First-principles data

Pd-Pt-Zn compound Pd8PtZn2 in C2/m by r2SCAN meta-GGA => states at the Fermi level 1.08 per eV per atom
magnesium nickel fluoride (MgNiF4) in Cmmm by r2SCAN+U => bulk over shear modulus 2.33, longitudinal sound speed 6.71 km/s, transverse sound speed 3.51 km/s, mean sound speed 3.92 km/s, Debye temperature 525 K, minimum lattice thermal conductivity 1.5 W/(m K)
LaO6RuSb in P312 by r2SCAN meta-GGA => gap slope with pressure -3.0 meV/GPa, calculated gap slope with log volume 0.42 eV, calculated least direct gap slope with log volume 0.42 eV, log moment slope with log volume 0.10, hydrostatic bulk modulus 139 GPa
sodium magnesium fluoride (Na2Mg3F8) in C2/m by r2SCAN meta-GGA => hole mass (along b) 4.5 m_e, hole mass (at 9° from the normal to the bc plane) 32 m_e